DFT results

We ran GW (G0W0 from r2SCAN) on CdHgZn$_4$Te$_6$ (P3m1) and found that its calculated band gap E$_g$ is 1.3 eV. We ran HSE06 on Y2RuZnC (P4/mmm) (+2% biaxial strain in the (100) plane) and found that its calculated band gap E$_g$ is 0.0 eV. We ran r²SCAN on Ti$_2$WMoCo$_8$ (P3m1) (+1.8% [0001]/[1$\bar{1}$00] shear strain) (remark: doubtful) and found that its calculated band gap E$_g$ is 0.0 eV. When Heusler TiCo$_2$Al (Fm$\bar{3}$m) is calculated with PBEsol+DMFT, the calculated band gap E$_g$ is 0.0 eV. We ran r²SCAN on Na$_2$ZnBr$_2$I$_2$ (P1) and found that its calculated band gap E$_g$ is 4.0 eV. We ran r²SCAN on Co$_2$Cu$_2$NiAg (Amm2) and found that its calculated band gap E$_g$ is 0.0 eV. We ran HSE06 on BaCaCdP$_2$ (Cmc2$_1$) (keeping the BaCaZnP$_2$ lattice) and found that its calculated band gap E$_g$ is 1.5 eV. When ilmenite-type zinc metagermanate (R$\bar{3}$) (+1.5% [0001]/[1$\bar{1}$00] shear strain) is calculated with HSE06, the calculated band gap E$_g$ is 4.4 eV. We ran LDA on C14H24N2NiO15P4 (C2/c) (at 4 GPa) and found that its calculated band gap E$_g$ is 1.5 eV. When Bi$_2$YInO$_6$ (Pc) ((001) biaxial strain, ε$_∥$ = +2.4%, ε$_⊥$ = 0) is calculated with HSE06, the calculated band gap E$_g$ is 4.2 eV. When Pb$_3$Zn$_2$Se$_2$Te$_3$ (Imm2) is calculated with HSE06, the calculated band gap E$_g$ is 0.4 eV. When CrCo$_4$Ga$_3$ (P4/mmm) is calculated with OFR2, the calculated band gap E$_g$ is 0.0 eV.